DFT-r2SCAN run on FeCu8 intermetallic in I4/mmm, tetragonal, (001) surface, 3.5 Å film (remark: not the ground state) finished: net moment = 0.37 μB/atom
N12 run on Fe4CoPd2Ni intermetallic in P4/mmm, tetragonal finished: net moment = 1.64 μB/atom